Relaxed structures from a DFT study of a Si dangling bond (backed by two Si and one O) near the interface of HfO2 on Si(001)

They can include metastable forms and reference structures, such as a clean host or a free molecule. Learned potentials proposed many of the starting structures, and made any amorphous part.

A reaction's end (H5Hf39O90Si104, charge -1), relaxed in r2SCAN:
238
Lattice="10.8885 0 0 0 10.8885 0 -0.3885 -0.5417 31.6355" pbc="T T T"
O 6.558 9.594 0.003
O 1.113 9.107 0.235
O 1.222 4.11 0.273
Si 7.673 8.374 0.392
Si 0.16 10.424 0.388
Si 2.44 3.027 0.494
Si 5.474 10.758 0.511
Si 5.868 4.931 0.718
Si 0.021 5.16 0.655
Si 2.391 8.188 0.66
Si 7.498 3.148 0.76
Si 1.276 1.262 1.63
Si 9.343 9.461 1.721
Si 3.944 9.502 1.817
Si 6.622 1.337 1.938
Si 4.009 4.049 1.907
Si 9.345 4.004 1.938
Si 6.718 6.768 1.883
Si 1.202 6.695 1.981
Si 10.767 2.552 3.125
Si 2.581 -0.012 3.154
Si 5.28 8.104 3.193
Si 10.67 8.116 3.19
Si 8.058 10.831 3.168
Si 5.248 2.644 3.31
Si 2.625 5.377 3.276
Si 8.077 5.451 3.293
Si 1.216 3.965 4.528
Si 1.189 9.495 4.51
Si 6.669 9.474 4.528
Si 3.894 1.283 4.625
Si 9.405 1.277 4.56
Si 6.657 4.051 4.587
Si 3.941 6.771 4.61
Si 9.413 6.781 4.649
Si 5.306 -0.075 5.92
Si 10.74 -0.069 5.932
Si 8.034 2.661 5.908
Si 10.782 5.363 5.918
Si 2.545 8.135 5.909
Si 8.006 8.136 5.941
Si 2.547 2.657 5.958
Si 5.296 5.399 5.959
Si 1.19 1.299 7.301
Si 6.661 1.302 7.283
Si 3.922 4.028 7.31
Si 9.391 4.025 7.268
Si 1.223 6.743 7.296
Si 6.658 6.772 7.298
Si 3.927 9.469 7.274
Si 9.37 9.477 7.31
Si 2.572 -0.056 8.626
Si 10.731 2.674 8.649
Si 8.034 5.4 8.615
Si 5.274 8.111 8.646
Si 8.008 -0.053 8.672
Si 5.295 2.659 8.654
Si 2.574 5.392 8.683
Si 10.727 8.098 8.654
Si 3.905 1.296 10.008
Si 9.377 1.327 10.013
Si 1.195 4.021 10.035
Si 6.673 4.056 9.973
Si 9.37 6.731 10.023
Si 3.949 6.752 10.036
Si 1.224 9.473 9.985
Si 6.616 9.469 10.022
Si -0.118 -0.034 11.335
Si 8.028 2.725 11.344
Si 5.24 -0.059 11.383
Si 2.557 2.651 11.393
Si 5.318 5.372 11.375
Si 10.733 5.386 11.405
Si 2.573 8.126 11.364
Si 7.958 8.064 11.36
Si 6.591 1.407 12.628
Si 9.364 9.473 12.586
Si 3.947 4.011 12.724
Si 1.248 6.751 12.725
Si 1.204 1.299 12.791
Si 9.372 4.036 12.792
Si 6.632 6.706 12.806
Si 3.888 9.462 12.788
Si 7.995 0.023 13.808
Si 10.696 8.128 13.962
Si 5.279 2.675 14.134
Si 2.651 5.394 14.089
Si 5.224 8.062 14.14
Si 2.548 -0.056 14.196
Si -0.12 2.702 14.163
Si 8.002 5.348 14.206
Si 6.686 9.573 15.148
Si 9.247 1.298 15.3
Si 9.47 6.748 15.412
Si 1.121 9.4 15.44
Si 1.312 4.076 15.505
Si 3.967 1.284 15.562
Si 6.598 4.006 15.61
Si 3.923 6.703 15.635
Si 8.106 8.318 16.436
Si 10.318 10.576 16.567
Si 5.557 -0.034 16.746
Si 0.335 5.843 16.719
Si 1.984 7.594 16.663
Si 7.69 2.275 16.785
Si 2.903 2.943 16.878
Si 5.136 5.185 17.105
O 9.169 9.462 17.196
O 6.645 1.087 17.317
O 6.959 7.614 17.305
O 4.021 3.997 17.554
O 10.559 0.411 18.024
H 8.39 2.817 17.974
O 5.004 9.872 17.952
H 2.171 8.017 18.068
O -0.029 5.394 18.223
O 2.309 2.307 18.254
O 5.708 5.743 18.533
Hf 5.962 7.98 19.023
Hf 9.192 10.234 19.319
O 7.696 8.963 19.37
Hf 0.971 1.4 19.459
O 1.668 10.301 19.526
O 3.905 7.897 19.572
Hf 3.675 10.01 19.706
O 10.54 2.835 19.766
O 8.545 6.13 19.82
O 8.048 0.91 19.884
O 4.319 1.074 19.897
O 5.96 3.018 20.038
Hf 10.085 4.851 19.972
Hf 3.921 3.177 20.219
O 10.097 8.741 20.288
O 2.467 4.569 20.469
Hf 6.816 4.949 20.467
O 5.489 9.746 20.624
O 8.485 3.771 20.686
O 6.499 7.119 20.742
O 10.463 0.377 20.765
Hf 6.216 0.918 20.782
O 2.07 1.983 21.052
O 4.799 5.066 21.062
Hf 3.334 6.64 21.145
Hf 8.362 7.857 21.166
Hf 9.187 1.998 21.398
O 0.331 5.297 21.525
Hf 0.853 9.586 21.461
O 1.519 7.651 21.564
O 2.95 10.064 21.621
O 7.675 9.868 21.833
O 7.283 1.93 22.217
O 4.03 2.882 22.234
Hf 1.642 3.83 22.273
O 4.412 7.69 22.342
O 9.119 6.355 22.395
O -0.24 2.853 22.535
O 6.877 4.912 22.519
O 5.202 0.465 22.649
Hf 3.152 0.855 22.766
O 10.213 8.749 22.84
Hf 5.702 9.137 22.768
O 3.013 5.454 22.921
Hf 0.145 6.782 22.99
O 1.088 -0.173 23.188
Hf 4.975 4.543 23.235
O 7.412 7.971 23.234
O 9.253 0.777 23.352
O 2.027 2.299 23.673
Hf 8.64 9.779 23.698
O 0.844 5.061 24.046
Hf 7.819 6.023 24.012
Hf 0.2 1.509 24.075
Hf 6.733 1.476 24.128
O 1.617 7.752 24.332
O 6.74 10.357 24.338
O 3.255 -0.205 24.531
O 5.846 3.212 24.452
O 5.705 6.02 24.498
O 9.906 6.672 24.823
O 4.964 8.655 24.774
Hf 2.596 6.022 24.945
O 3.63 4.279 25.079
O 8.527 4.426 25.193
Hf 1.62 9.574 25.313
O 0.242 2.885 25.532
O 5.151 1.281 25.703
O 7.994 1.544 25.731
O 8.859 9.62 25.689
O 0.651 0.4 25.756
Hf 10.498 4.82 25.759
O 7.627 7.042 25.84
Hf 4.636 10.259 26.027
Hf 5.659 7.287 26.094
Hf 4.412 3.026 26.367
O 1.384 5.701 26.53
O 3.655 6.842 26.482
Hf 9.373 7.781 26.577
O 0.313 8.695 26.742
O 2.957 9.457 26.798
Hf 7.798 3.315 26.859
O 5.949 4.248 26.872
O 6.2 9.224 27.048
Hf 7.991 -0.111 27.287
O 2.509 2.725 27.301
Hf 0.478 1.824 27.351
O 9.769 3.404 27.352
O 9.869 5.999 27.502
O 9.789 0.517 27.858
O 7.096 1.73 27.985
O 4.393 0.295 28.059
Hf 2.308 6.716 28.102
O 6.091 6.78 28.119
O 8.863 8.911 28.206
O 1.396 0.232 28.454
O 4.726 2.994 28.696
O 7.813 4.351 28.742
O 3.664 5.346 28.701
Hf -0.078 9.738 28.674
Hf 5.841 4.923 28.866
Hf 10.097 4.638 29.018
O 1.613 8.458 29.01
O 0.536 2.99 29.075
Hf 2.515 3.645 29.11
Hf 3.048 9.984 29.143
O 6.949 -0.405 29.153
O 1.186 5.389 29.151
Hf 6.376 8.523 29.188
Hf 5.624 1.194 29.258
O 4.413 8.539 29.354
O 7.492 7.364 30.493
O 10.214 10.213 30.515
O 2.8 2.437 30.687
O 4.684 0.15 30.783
O 5.389 4.806 30.794
H 7.324 2.235 30.93
O 9.798 5.092 30.929
H 2.345 10.217 30.87
H 2.646 6.99 31.125

A reaction's end (H5Hf39O90Si104, charge -1), relaxed in r2SCAN:
238
Lattice="10.8885 0 0 0 10.8885 0 -0.3885 -0.5417 31.6355" pbc="T T T"
O 1.25 9.33 0.124
O 1.213 4.126 0.255
Si 2.405 8.114 0.308
Si 7.628 8.362 0.361
Si 0.131 10.479 0.39
Si 5.304 10.648 0.431
Si 2.419 3.045 0.52
Si 5.887 4.851 0.737
Si 0.025 5.193 0.664
Si 7.497 3.083 0.772
Si 1.244 1.286 1.666
Si 9.313 9.453 1.68
Si 6.509 1.27 1.841
Si 3.826 9.374 1.778
Si 9.342 4.002 1.918
Si 3.984 4.066 1.918
Si 6.696 6.745 1.857
Si 1.217 6.79 1.891
Si 2.568 -0.045 3.127
Si 10.747 2.576 3.138
Si 7.993 10.818 3.105
Si 2.583 5.432 3.225
Si 5.257 8.093 3.16
Si 10.646 8.109 3.154
Si 5.215 2.614 3.278
Si 8.063 5.443 3.272
Si 9.354 1.269 4.513
Si 1.21 3.998 4.506
Si 6.633 4.032 4.55
Si 1.155 9.493 4.483
Si 6.644 9.457 4.5
Si 3.863 1.265 4.602
Si 3.918 6.772 4.586
Si 9.395 6.783 4.624
Si 5.287 -0.082 5.895
Si 10.701 -0.07 5.897
Si 2.532 2.664 5.93
Si 8.009 2.657 5.883
Si 5.271 5.388 5.927
Si 10.764 5.374 5.902
Si 2.52 8.138 5.885
Si 7.986 8.131 5.92
Si 9.372 4.025 7.244
Si 1.162 1.304 7.265
Si 6.64 1.296 7.262
Si 3.905 4.025 7.292
Si 1.208 6.747 7.283
Si 6.634 6.764 7.271
Si 3.905 9.467 7.253
Si 9.35 9.473 7.29
Si 2.549 -0.05 8.599
Si 5.28 2.658 8.637
Si 10.713 2.675 8.628
Si 8.015 5.399 8.594
Si 5.253 8.107 8.626
Si 10.713 8.102 8.64
Si 7.991 -0.054 8.654
Si 2.56 5.393 8.667
Si 3.886 1.296 9.989
Si 9.362 1.327 9.997
Si 1.179 4.021 10.018
Si 6.66 4.055 9.96
Si 9.354 6.731 10.004
Si 3.934 6.752 10.024
Si 1.211 9.477 9.972
Si 6.599 9.466 10.003
Si -0.131 -0.031 11.324
Si 8.018 2.726 11.333
Si 7.945 8.066 11.345
Si 5.226 -0.058 11.366
Si 2.544 2.653 11.379
Si 5.306 5.373 11.364
Si 10.721 5.388 11.391
Si 2.562 8.13 11.352
Si 6.58 1.406 12.616
Si 9.352 9.473 12.575
Si 3.935 4.012 12.714
Si 1.238 6.752 12.715
Si 1.194 1.303 12.782
Si 9.364 4.039 12.783
Si 6.624 6.708 12.795
Si 3.881 9.465 12.779
Si 7.986 0.024 13.801
Si 10.687 8.131 13.953
Si 5.271 2.678 14.125
Si 2.644 5.396 14.085
Si 5.22 8.065 14.133
Si 2.542 -0.049 14.186
Si -0.126 2.707 14.159
Si 7.997 5.352 14.199
Si 6.681 9.576 15.149
Si 9.241 1.301 15.295
Si 9.466 6.751 15.411
Si 1.116 9.403 15.429
Si 1.308 4.078 15.51
Si 3.961 1.289 15.56
Si 6.592 4.009 15.603
Si 3.921 6.706 15.631
Si 8.111 8.329 16.436
Si 10.324 10.587 16.563
Si 5.553 -0.028 16.746
Si 0.334 5.85 16.721
Si 1.982 7.601 16.656
Si 7.684 2.279 16.779
Si 2.908 2.949 16.884
Si 5.141 5.192 17.105
O 9.176 9.472 17.203
O 6.64 1.093 17.322
O 6.976 7.638 17.332
O 4.026 4.005 17.563
O 10.579 0.419 18.023
H 8.385 2.822 17.969
O 5.002 9.883 17.962
H 2.171 8.03 18.061
O -0.021 5.409 18.233
O 2.33 2.313 18.272
O 5.722 5.75 18.534
Hf 5.968 7.998 19.037
Hf 9.216 10.234 19.316
O 7.708 8.983 19.404
Hf 0.987 1.404 19.466
O 1.669 10.3 19.542
O 3.905 7.897 19.582
Hf 3.675 10.009 19.71
O 10.561 2.842 19.779
O 8.076 0.907 19.886
O 4.327 1.073 19.922
O 8.576 6.15 19.855
O 5.971 3.021 20.045
Hf 10.113 4.862 19.986
Hf 3.935 3.181 20.222
O 10.104 8.751 20.317
O 2.478 4.574 20.488
Hf 6.828 4.959 20.463
O 5.488 9.738 20.626
O 8.502 3.782 20.675
O 6.513 7.127 20.745
O 10.478 0.384 20.784
Hf 6.239 0.908 20.78
O 2.081 1.983 21.067
O 4.812 5.071 21.064
Hf 3.334 6.632 21.152
Hf 8.374 7.857 21.183
Hf 9.205 2.011 21.394
Hf 0.856 9.595 21.485
O 0.349 5.295 21.555
O 1.522 7.662 21.583
O 2.951 10.078 21.635
O 7.634 9.903 21.882
O 7.305 1.945 22.198
O 4.031 2.902 22.247
Hf 1.67 3.835 22.303
O 4.427 7.683 22.336
O 9.146 6.37 22.427
O 6.901 4.951 22.51
O 5.231 0.486 22.642
O -0.223 2.847 22.552
Hf 3.184 0.876 22.756
Hf 5.7 9.134 22.767
O 3.032 5.462 22.948
O 10.203 8.762 22.873
Hf 0.172 6.785 23.018
O 1.083 -0.201 23.246
Hf 5.006 4.559 23.24
O 7.418 7.977 23.245
O 9.23 0.784 23.397
O 2.041 2.286 23.691
Hf 8.624 9.772 23.726
Hf 7.849 6.023 24.035
Hf 0.205 1.513 24.095
Hf 6.774 1.496 24.113
O 0.873 5.07 24.079
O 5.937 3.242 24.409
O 1.649 7.757 24.351
O 6.675 10.364 24.411
O 3.302 -0.232 24.495
O 5.744 6.008 24.526
O 4.967 8.601 24.766
O 9.944 6.683 24.852
Hf 2.625 6.033 25.002
O 3.671 4.284 25.108
O 8.561 4.439 25.229
Hf 1.639 9.6 25.282
O 0.252 2.898 25.535
O 5.144 1.325 25.624
O 8.835 9.637 25.714
O 0.721 0.438 25.789
O 7.993 1.53 25.768
Hf 10.544 4.848 25.797
O 7.665 7.067 25.846
Hf 4.753 10.273 25.922
Hf 5.692 7.271 26.117
Hf 4.407 3.008 26.402
O 3.689 6.854 26.536
O 1.433 5.72 26.588
Hf 9.419 7.797 26.595
O 0.323 8.77 26.706
O 3.018 9.528 26.792
Hf 7.837 3.297 26.868
O 5.979 4.194 26.889
O 6.214 9.197 27.061
Hf 8.005 -0.129 27.331
O 2.511 2.722 27.324
Hf 0.49 1.859 27.361
O 9.814 3.415 27.365
O 9.898 6.024 27.53
O 9.81 0.537 27.857
O 4.492 0.309 27.963
O 7.1 1.705 28.038
O 6.147 6.731 28.126
Hf 2.435 6.728 28.235
O 8.904 8.936 28.226
O 1.427 0.265 28.552
O 4.73 2.934 28.687
O 7.865 4.323 28.738
Hf -0.091 9.772 28.719
O 3.736 5.294 28.755
Hf 3.093 9.97 28.849
Hf 5.895 4.868 28.878
Hf 10.136 4.65 29.041
O 1.586 8.524 28.987
O 0.553 2.986 29.104
O 4.273 8.364 29.106
O 6.905 -0.454 29.192
Hf 2.53 3.627 29.154
O 1.237 5.375 29.168
Hf 6.284 8.475 29.197
Hf 5.636 1.17 29.294
O 7.461 7.345 30.46
O 10.167 10.32 30.523
O 4.389 -0.108 30.616
O 2.804 2.406 30.72
O 5.494 4.575 30.778
H 7.291 2.213 30.919
O 9.801 5.12 30.927
H 4.189 6.954 31.188
H 4.91 6.742 31.277
O 6.08 9.009 31.543

A reaction's end (H5Hf39O90Si104, charge -1), relaxed in r2SCAN:
238
Lattice="10.8885 0 0 0 10.8885 0 -0.3885 -0.5417 31.6355" pbc="T T T"
O 1.57 9.497 0.076
O 1.207 4.135 0.264
Si 7.588 8.338 0.327
Si 0.25 10.452 0.375
Si 5.345 10.692 0.433
Si 2.416 3.06 0.548
H 10.207 7.959 0.569
Si 7.442 3.155 0.739
Si 5.827 4.946 0.729
Si -0.005 5.179 0.654
Si 2.449 8.241 0.671
Si 9.517 9.125 1.417
Si 1.232 1.31 1.691
Si 6.56 1.298 1.852
Si 9.312 4.013 1.918
Si 3.979 4.092 1.937
Si 1.146 6.769 1.925
Si 6.683 6.777 1.894
Si 3.957 9.484 1.923
Si 8.106 10.79 3.006
Si 2.559 0.013 3.185
Si 10.723 2.594 3.158
Si 2.604 5.466 3.241
Si 10.675 8.139 3.231
Si 5.234 2.639 3.268
Si 8.065 5.469 3.284
Si 5.323 8.125 3.263
Si 9.317 1.278 4.513
Si 1.203 4.032 4.509
Si 1.168 9.53 4.545
Si 6.721 9.557 4.501
Si 3.891 1.312 4.629
Si 6.642 4.057 4.564
Si 3.924 6.806 4.625
Si 9.399 6.801 4.656
Si 5.313 -0.055 5.91
Si 10.691 -0.02 5.915
Si 2.534 2.705 5.938
Si 8.024 2.688 5.902
Si 5.283 5.414 5.946
Si 10.767 5.395 5.929
Si 2.535 8.173 5.93
Si 8 8.18 5.931
Si 1.165 1.342 7.276
Si 6.649 1.333 7.279
Si 3.911 4.056 7.307
Si 9.374 4.054 7.269
Si 1.21 6.776 7.305
Si 6.647 6.803 7.278
Si 3.926 9.507 7.277
Si 9.364 9.505 7.311
Si 2.554 -0.015 8.61
Si 10.719 2.707 8.646
Si 8.025 5.439 8.61
Si 5.267 8.138 8.641
Si 7.998 -0.023 8.669
Si 5.285 2.687 8.652
Si 2.567 5.422 8.683
Si 10.72 8.133 8.662
Si 3.89 1.327 10.003
Si 9.37 1.354 10.011
Si 1.186 4.05 10.033
Si 6.667 4.089 9.968
Si 3.944 6.781 10.035
Si 9.36 6.763 10.025
Si 1.221 9.509 9.985
Si 6.609 9.495 10.019
Si -0.124 -0.003 11.338
Si 8.023 2.755 11.341
Si 5.23 -0.032 11.376
Si 2.549 2.681 11.393
Si 5.313 5.401 11.375
Si 10.727 5.416 11.405
Si 7.952 8.095 11.363
Si 2.57 8.158 11.363
Si 6.585 1.433 12.623
Si 9.36 9.501 12.588
Si 3.942 4.038 12.725
Si 1.246 6.778 12.724
Si 1.199 1.328 12.794
Si 9.369 4.064 12.793
Si 6.629 6.733 12.807
Si 3.887 9.49 12.789
Si 7.991 0.052 13.808
Si 10.693 8.154 13.96
Si 5.276 2.7 14.134
Si 2.651 5.42 14.095
Si 5.223 8.088 14.143
Si 2.546 -0.026 14.195
Si -0.122 2.731 14.169
Si 8.001 5.374 14.207
Si 6.687 9.599 15.152
Si 9.243 1.325 15.304
Si 9.473 6.771 15.414
Si 1.123 9.424 15.436
Si 1.315 4.098 15.517
Si 3.967 1.308 15.567
Si 6.599 4.027 15.61
Si 3.925 6.729 15.642
Si 8.114 8.345 16.434
Si 10.326 -0.284 16.561
Si 0.34 5.87 16.722
Si 1.985 7.623 16.665
Si 5.557 -0.011 16.751
Si 7.686 2.297 16.791
Si 2.913 2.967 16.891
Si 5.145 5.208 17.108
O 9.178 9.489 17.203
O 6.642 1.11 17.332
O 6.978 7.65 17.327
O 4.032 4.021 17.576
O 10.58 0.433 18.024
H 8.385 2.84 17.982
O 5.005 9.893 17.962
H 2.164 8.052 18.07
O -0.017 5.421 18.233
O 2.343 2.33 18.285
O 5.732 5.762 18.536
Hf 5.972 8.004 19.032
Hf 9.218 10.24 19.312
O 7.712 8.986 19.4
Hf 0.987 1.406 19.461
O 1.67 10.304 19.537
O 3.908 7.899 19.575
Hf 3.676 10.01 19.703
O 10.565 2.846 19.78
O 8.57 6.153 19.843
O 8.075 0.909 19.886
O 4.324 1.074 19.921
O 5.969 3.021 20.035
Hf 10.108 4.866 19.975
Hf 3.932 3.181 20.2
O 10.108 8.753 20.305
Hf 6.827 4.963 20.45
O 2.475 4.57 20.477
O 5.489 9.742 20.621
O 8.499 3.781 20.664
O 6.514 7.135 20.746
O 10.48 0.386 20.782
Hf 6.237 0.916 20.777
O 4.81 5.071 21.05
O 2.078 1.981 21.064
Hf 3.335 6.631 21.138
Hf 8.377 7.861 21.176
Hf 9.204 2.015 21.389
O 0.346 5.292 21.543
Hf 0.856 9.592 21.476
O 1.519 7.658 21.57
O 2.95 10.077 21.63
O 7.638 9.898 21.876
O 7.307 1.946 22.196
O 4.034 2.896 22.231
Hf 1.663 3.825 22.284
O 4.42 7.682 22.328
O 9.139 6.362 22.413
O 6.898 4.944 22.497
O 5.234 0.484 22.639
O -0.227 2.843 22.554
Hf 3.19 0.877 22.746
Hf 5.702 9.13 22.755
O 3.029 5.451 22.93
O 10.195 8.752 22.857
Hf 0.164 6.78 23.001
O 1.08 -0.216 23.246
Hf 5.007 4.545 23.222
O 7.418 7.972 23.243
O 9.229 0.783 23.399
O 2.04 2.281 23.68
Hf 8.624 9.77 23.721
Hf 7.844 6.014 24.021
Hf 0.21 1.502 24.091
Hf 6.786 1.498 24.115
O 0.864 5.058 24.062
O 1.643 7.748 24.331
O 5.941 3.242 24.401
O 6.683 10.367 24.404
O 3.302 -0.221 24.494
O 5.738 6.003 24.506
O 4.966 8.616 24.747
O 9.937 6.668 24.836
Hf 2.614 6.013 24.96
O 3.667 4.269 25.092
O 8.55 4.428 25.226
Hf 1.652 9.591 25.268
O 0.262 2.884 25.54
O 5.153 1.333 25.636
O 8.842 9.629 25.709
O 0.725 0.422 25.786
O 7.997 1.527 25.773
Hf 10.527 4.826 25.779
O 7.66 7.059 25.833
Hf 4.758 10.281 25.919
Hf 5.684 7.272 26.086
Hf 4.407 3.019 26.402
O 3.672 6.86 26.478
O 1.426 5.691 26.562
Hf 9.414 7.784 26.576
O 0.337 8.737 26.687
O 3.031 9.518 26.789
Hf 7.823 3.291 26.882
O 5.969 4.19 26.903
O 6.21 9.198 27.05
Hf 8.013 -0.138 27.334
O 2.536 2.703 27.339
Hf 0.499 1.843 27.361
O 9.805 3.401 27.366
O 9.904 6.012 27.514
O 9.822 0.523 27.858
O 4.496 0.3 27.974
O 7.109 1.691 28.043
Hf 2.406 6.702 28.148
O 6.111 6.732 28.083
O 8.917 8.919 28.214
O 1.441 0.242 28.534
O 7.847 4.324 28.747
O 3.72 5.277 28.659
Hf -0.071 9.739 28.684
O 4.76 2.942 28.764
Hf 5.89 4.899 28.902
Hf 3.098 9.952 28.851
Hf 10.152 4.642 29.028
O 1.607 8.476 28.969
O 0.572 2.987 29.089
O 6.92 -0.471 29.195
Hf 2.548 3.621 29.164
O 1.25 5.386 29.191
O 4.267 8.343 29.16
Hf 6.264 8.466 29.179
Hf 5.646 1.159 29.303
O 7.349 7.268 30.427
O 10.267 10.257 30.505
O 4.386 -0.097 30.624
O 2.801 2.419 30.746
O 5.349 4.836 30.803
H 7.252 2.288 30.884
O 9.776 5.06 30.905
H 2.734 6.991 31.178
O 6.025 8.978 31.521

A reaction's end (H5Hf39O90Si104, charge -1), relaxed in r2SCAN:
238
Lattice="10.8885 0 0 0 10.8885 0 -0.3885 -0.5417 31.6355" pbc="T T T"
O 1.317 9.32 0.167
O 1.045 3.931 0.285
Si 7.645 8.351 0.371
Si 0.157 10.454 0.412
Si 5.376 10.692 0.432
Si 2.36 2.955 0.479
Si 10.848 5.098 0.642
Si 2.4 8.188 0.642
Si 7.448 3.151 0.729
Si 5.836 4.952 0.696
Si 1.227 1.255 1.715
Si 9.328 9.433 1.688
Si 6.546 1.309 1.847
Si 3.958 4.041 1.798
Si 1.164 6.676 1.903
Si 6.701 6.759 1.89
Si 3.928 9.466 1.861
Si 9.285 3.985 1.95
Si 8.019 10.829 3.104
Si 2.55 -0.044 3.183
Si 5.19 2.636 3.243
Si 10.717 2.555 3.153
Si 2.607 5.373 3.202
Si 5.283 8.09 3.212
Si 10.647 8.082 3.159
Si 8.037 5.435 3.304
Si 9.351 1.259 4.544
Si 1.203 3.978 4.503
Si 1.155 9.456 4.506
Si 6.666 9.478 4.516
Si 3.881 1.277 4.609
Si 6.607 4.017 4.559
Si 3.908 6.745 4.583
Si 9.393 6.765 4.638
Si 5.293 -0.077 5.907
Si 10.702 -0.088 5.91
Si 7.995 2.65 5.894
Si 2.529 2.657 5.933
Si 5.263 5.377 5.937
Si 10.769 5.359 5.908
Si 2.522 8.109 5.899
Si 7.995 8.132 5.928
Si 9.37 4.014 7.245
Si 1.165 1.292 7.269
Si 6.638 1.295 7.282
Si 3.898 4.019 7.301
Si 1.205 6.732 7.297
Si 6.635 6.759 7.269
Si 3.91 9.457 7.251
Si 9.351 9.467 7.307
Si 2.554 -0.06 8.6
Si 5.275 2.655 8.647
Si 10.713 2.666 8.629
Si 8.017 5.394 8.594
Si 5.258 8.102 8.627
Si 7.991 -0.058 8.666
Si 2.558 5.383 8.679
Si 10.714 8.094 8.65
Si 3.884 1.289 9.993
Si 9.364 1.324 10.003
Si 1.176 4.011 10.023
Si 6.659 4.055 9.962
Si 3.936 6.748 10.026
Si 9.352 6.724 10.009
Si 1.214 9.473 9.974
Si 6.599 9.461 10.008
Si -0.128 -0.033 11.327
Si 8.018 2.726 11.334
Si 7.946 8.062 11.349
Si 5.227 -0.061 11.368
Si 2.543 2.647 11.382
Si 5.308 5.373 11.367
Si 10.72 5.383 11.394
Si 2.565 8.127 11.354
Si 6.582 1.405 12.615
Si 9.353 9.472 12.576
Si 3.935 4.01 12.712
Si 1.239 6.75 12.713
Si 1.193 1.3 12.785
Si 9.362 4.038 12.786
Si 6.624 6.707 12.798
Si 3.882 9.463 12.78
Si 7.988 0.025 13.801
Si 10.69 8.131 13.952
Si 5.274 2.679 14.122
Si 2.644 5.396 14.081
Si 5.222 8.067 14.134
Si 2.545 -0.05 14.185
Si -0.127 2.707 14.158
Si 7.997 5.353 14.2
Si 6.683 9.579 15.149
Si 9.24 1.303 15.294
Si 9.466 6.754 15.408
Si 1.119 9.406 15.426
Si 1.307 4.08 15.503
Si 3.963 1.292 15.553
Si 6.591 4.011 15.601
Si 3.919 6.709 15.625
Si 8.117 8.336 16.437
Si 10.33 10.594 16.561
Si 5.551 -0.022 16.743
Si 0.336 5.853 16.712
Si 1.984 7.604 16.652
Si 7.684 2.284 16.779
Si 2.905 2.95 16.875
Si 5.133 5.197 17.098
O 9.186 9.476 17.197
O 6.638 1.099 17.316
O 6.982 7.646 17.331
O 4.019 4.01 17.546
O 10.587 0.428 18.017
H 8.389 2.829 17.965
O 4.996 9.891 17.955
H 2.174 8.03 18.057
O -0.019 5.414 18.223
O 2.321 2.305 18.251
O 5.712 5.762 18.52
Hf 5.962 8.018 19.029
Hf 9.224 10.248 19.312
O 7.705 9.009 19.395
Hf 0.992 1.416 19.47
O 1.666 10.31 19.547
O 3.899 7.908 19.579
Hf 3.671 10.024 19.715
O 10.572 2.859 19.782
O 8.577 6.171 19.844
O 8.088 0.924 19.866
O 4.339 1.082 19.917
O 5.979 3.037 20.03
Hf 10.112 4.881 19.98
Hf 3.95 3.189 20.242
O 10.102 8.765 20.319
Hf 6.828 4.976 20.445
O 2.48 4.577 20.488
O 5.485 9.74 20.618
O 8.507 3.8 20.667
O 6.509 7.144 20.724
O 10.481 0.398 20.784
Hf 6.256 0.899 20.771
O 2.093 1.994 21.066
O 4.814 5.079 21.058
Hf 3.338 6.639 21.151
Hf 8.366 7.876 21.174
Hf 9.213 2.029 21.39
O 0.347 5.316 21.545
Hf 0.858 9.61 21.494
O 1.526 7.678 21.585
O 2.956 10.097 21.64
O 7.619 9.948 21.878
O 7.314 1.952 22.169
O 4.055 2.903 22.26
Hf 1.656 3.846 22.297
O 4.428 7.694 22.331
O 9.143 6.401 22.416
O 6.905 5.018 22.48
O 5.239 0.496 22.639
O -0.226 2.857 22.561
Hf 3.19 0.897 22.764
Hf 5.687 9.157 22.77
O 3.037 5.456 22.945
O 10.197 8.789 22.872
Hf 0.167 6.806 23.015
Hf 5.037 4.564 23.244
O 7.41 8.01 23.229
O 1.088 -0.19 23.255
O 9.227 0.81 23.403
O 2.034 2.303 23.686
Hf 8.619 9.799 23.723
Hf 7.84 6.055 24.025
Hf 0.211 1.519 24.117
Hf 6.787 1.536 24.092
O 0.858 5.074 24.059
O 6.102 3.324 24.341
O 1.647 7.761 24.354
O 6.669 10.396 24.437
O 3.305 -0.204 24.501
O 5.725 6.044 24.52
O 9.933 6.7 24.835
O 4.956 8.656 24.753
Hf 2.624 6.007 24.967
O 3.69 4.252 25.127
O 8.543 4.473 25.214
Hf 1.671 9.611 25.293
O 5.096 1.437 25.577
O 0.271 2.904 25.559
O 8.878 9.672 25.704
O 0.735 0.437 25.804
O 7.985 1.545 25.769
Hf 10.51 4.84 25.781
O 7.645 7.116 25.824
Hf 4.801 10.355 25.902
Hf 5.663 7.321 26.099
Hf 4.284 3.008 26.529
O 1.404 5.695 26.546
O 3.653 6.889 26.479
Hf 9.411 7.817 26.569
O 0.361 8.739 26.74
Hf 7.773 3.329 26.84
O 3.077 9.554 26.794
O 5.9 4.176 26.914
O 6.229 9.257 27.047
Hf 8.032 -0.082 27.33
O 9.763 3.426 27.347
Hf 0.524 1.896 27.408
O 2.481 2.724 27.425
O 9.87 6.039 27.491
O 4.507 0.403 27.942
O 9.832 0.537 27.886
O 7.108 1.739 28.036
Hf 2.326 6.69 28.133
O 6.118 6.779 28.094
O 8.901 8.933 28.214
O 1.433 0.25 28.538
O 3.666 5.309 28.644
O 7.818 4.378 28.713
Hf -0.057 9.759 28.696
Hf 3.139 9.991 28.823
O 4.75 2.992 28.89
Hf 5.834 4.932 28.877
Hf 10.042 4.671 29.017
O 1.668 8.519 29.005
O 0.481 3.057 29.128
O 6.96 -0.413 29.201
O 1.134 5.466 29.187
O 4.405 8.503 29.238
Hf 6.385 8.515 29.175
Hf 5.655 1.208 29.31
Hf 2.449 3.726 29.418
O 7.518 7.372 30.472
O 10.221 10.247 30.533
O 4.473 -0.029 30.659
O 2.587 2.099 30.656
O 5.504 4.941 30.808
H 7.313 2.259 30.896
O 9.734 5.074 30.937
H 2.836 4.529 31.123
H 2.669 7.031 31.1
O 6.096 8.994 31.587
